ZnAl2SnAs4 [I-42m] | vdW-DF3-opt1 | calculated band gap 0.76 eV
vulcanite CuTe, +4.5% biaxial strain in the (001) plane, other dimensions held | rVV10 | mean magnitude of the group velocity on the Fermi surface 5.512 10⁵ m/s | energy relative to the unstrained structure 23.32 meV per atom | average in-plane stress (tensile positive) 3.057 GPa